DFT (r2SCAN) predicts that YNbO4 (space group P2/c) (metal: Li) has a lower limit of the electrochemical stability window vs. Li of 1.35 V and a specific capacity for the first step of reduction by lithium of 119 mAh/g.